Computed values

At the HSE06+D3 level, a sheet of TiP2S6 in R3 (1 layer) shows a calculated smallest direct gap of 2.421 eV and a hole mass (harmonic mean over directions) of 1.010 m_e.